{"compound": "orthorhombic La2MnSbO7", "space_group": "Imma, #74", "method": "r²SCAN+U", "Mn magnetic moment [μB]": 3.50}
{"compound": "tetragonal YScZr2Sb2", "space_group": "I4mm, #107", "method": "r2SCAN", "Y magnetic moment [μB]": 0.07, "Sc magnetic moment [μB]": 0.14, "Zr magnetic moment [μB]": 0.07}
{"compound": "WCo2Pt", "space_group": "I-4m2", "method": "r2SCAN", "W magnetic moment [μB]": -0.08}
{"compound": "tetragonal MgFeRh4Al2", "space_group": "P4/mmm, #123", "method": "r2SCAN", "Fe magnetic moment [μB]": 3.41, "Rh magnetic moment [μB]": 0.34}